Simulation summary

## amorphous HfO2 surface bearing 6.7 OH groups per nm², reaction O-H* + HfI4 → O-HfI3* + HI at a full inhibitor layer of (dimethylamino)trimethylsilane (bound by SiMe3(NMe2) + H* → SiC3H9* + C2H7N; 2.5 per nm²), less one molecule per cell,, surface cell area 1.19 nm²
r2SCAN+rVV10 results
remark: one patch of a glass that a learned potential made
dTS(H–I), reacting atoms: 1.78 angstrom
dTS(Hf–O), reacting atoms: 1.93 angstrom
dTS(O–H), reacting atoms: 1.44 angstrom
dTS(Hf–I), reacting atoms: 4.52 angstrom